Simulation summary

| Formula | Space group | Case | Functional | Result |
|---|---|---|---|---|
| NaHZnP2O7 | P-1 | +3% [100] uniaxial strain, lateral dimensions fixed | PBE | average nearest-neighbor distance ⟨d_NN⟩ 1.574 angstrom; shortest Na–neighbor distance in the first coordination shell 2.447 angstrom; distance from sodium to the furthest atom in its first coordination sphere 2.826 angstrom |
| WPtO4 | P2/c | at the lattice parameters of NiWO4 | PBE | average nearest-neighbor distance ⟨d_NN⟩ 1.932 angstrom; average Pt-site bond length (6 nearest neighbors) 2.073 angstrom |
| Ag2O | Fm-3m | on the lattice of Na2O | PBEsol | average nearest-neighbor distance ⟨d_NN⟩ 2.394 angstrom; average Ag-site bond length (4 nearest neighbors) 2.394 angstrom |
| Al4TeSe2S | - | 2D form, ε_yy = +4%, other strain components zero, y in-plane and ⊥ shortest lattice vector | PBEsol | average nearest-neighbor distance ⟨d_NN⟩ 2.452 angstrom; thickness t measured between outermost atomic centres 5.013 angstrom; shortest Te–neighbor distance in the first coordination shell 2.630 angstrom; distance from tellurium to the furthest atom in its first coordination sphere 2.663 angstrom |
| BiSbSeTe2 | - | 2D form, isotropic in-plane strain of +1% | PBE | average nearest-neighbor distance ⟨d_NN⟩ 3.043 angstrom; thickness t measured between outermost atomic centres 7.118 angstrom; shortest Se–neighbor distance in the first coordination shell 3.058 angstrom; distance from selenium to the furthest atom in its first coordination sphere 3.121 angstrom |
| Ga5InN6 | P3m1 | +1% biaxial strain in the (0001) plane, other dimensions held | r2SCAN | average nearest-neighbor distance ⟨d_NN⟩ 1.966 angstrom; shortest N–neighbor distance in the first coordination shell 1.932 angstrom; distance from nitrogen to the furthest atom in its first coordination sphere 2.189 angstrom |
| MoWP2I2 | Pmc2_1 | +2% [001] uniaxial strain, lateral dimensions fixed | r2SCAN+D3(BJ) | average nearest-neighbor distance ⟨d_NN⟩ 2.527 angstrom; shortest W–neighbor distance in the first coordination shell 2.425 angstrom; distance from tungsten to the furthest atom in its first coordination sphere 3.070 angstrom |
| RuTiC | P-62m | at the lattice parameters of ZrRuC | PBE | average nearest-neighbor distance ⟨d_NN⟩ 2.385 angstrom; average Ti-site bond length (11 nearest neighbors) 2.672 angstrom |
| Hf3SiO8 | Pmm2 | at the lattice parameters of Hf3TiO8 | LDA | average nearest-neighbor distance ⟨d_NN⟩ 1.902 angstrom; average Si-site bond length (4 nearest neighbors) 1.808 angstrom |
| Zr3HfO8 | Pmm2 | +4.5% [100]/[010] shear strain | PBE | average nearest-neighbor distance ⟨d_NN⟩ 2.072 angstrom; shortest Zr–neighbor distance in the first coordination shell 2.073 angstrom; distance from zirconium to the furthest atom in its first coordination sphere 2.080 angstrom |
| Al3YN4 | Pm-3m | at the lattice parameters of YSc3N4 | PBE | average nearest-neighbor distance ⟨d_NN⟩ 2.313 angstrom; average Al-site bond length (6 nearest neighbors) 2.313 angstrom |
| Sn3Ge5 | P3m1 | +1% equibiaxial strain in (0001), other strain components zero | PBEsol | average nearest-neighbor distance ⟨d_NN⟩ 2.559 angstrom; shortest Ge–neighbor distance in the first coordination shell 2.468 angstrom; distance from germanium to the furthest atom in its first coordination sphere 2.643 angstrom |
| AlGaInP3 | Cm | +1.6% equibiaxial strain in (100), other strain components zero | r2SCAN | average nearest-neighbor distance ⟨d_NN⟩ 2.410 angstrom; shortest P–neighbor distance in the first coordination shell 2.378 angstrom; distance from phosphorus to the furthest atom in its first coordination sphere 2.578 angstrom |
| SnSiGe2 | R3m | +1.6% equibiaxial strain in (0001), other strain components zero | LDA | average nearest-neighbor distance ⟨d_NN⟩ 2.478 angstrom; shortest Ge–neighbor distance in the first coordination shell 2.387 angstrom; distance from germanium to the furthest atom in its first coordination sphere 2.641 angstrom |
| Al8Se5S3 | P3m1 | on the lattice of Ga8Se5S3 | r2SCAN+D3(BJ) | average nearest-neighbor distance ⟨d_NN⟩ 2.394 angstrom; average Al-site bond length (4 nearest neighbors) 2.437 angstrom |
| Ca2Rb2Cl5Br | Cmmm | at the lattice parameters of Cs2Ca2Cl5Br | PBEsol | average nearest-neighbor distance ⟨d_NN⟩ 2.872 angstrom; average Rb-site bond length (12 nearest neighbors) 3.825 angstrom |
| In2PAs | P-4m2 | +2.4% shear strain between [110] and [001] | PBEsol | average nearest-neighbor distance ⟨d_NN⟩ 2.566 angstrom; shortest In–neighbor distance in the first coordination shell 2.552 angstrom; distance from indium to the furthest atom in its first coordination sphere 2.622 angstrom |
| γ-LiBO2 | - | -1.5% [001] uniaxial strain, lateral dimensions fixed | PBEsol | average nearest-neighbor distance ⟨d_NN⟩ 1.597 angstrom; shortest O–neighbor distance in the first coordination shell 1.481 angstrom; distance from oxygen to the furthest atom in its first coordination sphere 1.481 angstrom |
| Hf2Au3Al3 | Amm2 | on the lattice of Hf2Au3Ga3 | PBEsol | average nearest-neighbor distance ⟨d_NN⟩ 2.780 angstrom; average Al-site bond length (12 nearest neighbors) 2.898 angstrom |
| vacancy-ordered double perovskite TiCs2Cl6 | - | +0.75% [110]/[001] shear strain | PBEsol | average nearest-neighbor distance ⟨d_NN⟩ 2.619 angstrom; shortest Cl–neighbor distance in the first coordination shell 2.340 angstrom; distance from chlorine to the furthest atom in its first coordination sphere 2.341 angstrom |
| Cd2SnTe3 | I4/mmm | at the lattice parameters of SnGe2Te3 | PBE | average nearest-neighbor distance ⟨d_NN⟩ 3.043 angstrom; average Cd-site bond length (6 nearest neighbors) 3.068 angstrom |
| Ga3Mg3K2 | R3m | +3.38% [11-20]/[1-100] shear strain | PBEsol | average nearest-neighbor distance ⟨d_NN⟩ 3.031 angstrom; shortest Mg–neighbor distance in the first coordination shell 3.027 angstrom; distance from magnesium to the furthest atom in its first coordination sphere 3.680 angstrom |
| MnP-type CrP | - | +1.5% equibiaxial strain in (001), other strain components zero | PBEsol | average nearest-neighbor distance ⟨d_NN⟩ 2.301 angstrom; shortest P–neighbor distance in the first coordination shell 2.301 angstrom; distance from phosphorus to the furthest atom in its first coordination sphere 2.611 angstrom |
| hexagonal GaInO3 | P6_3/mmc | -4.5% equibiaxial strain in (11-20), other strain components zero | LDA | average nearest-neighbor distance ⟨d_NN⟩ 1.907 angstrom; shortest Ga–neighbor distance in the first coordination shell 1.856 angstrom; distance from gallium to the furthest atom in its first coordination sphere 1.867 angstrom |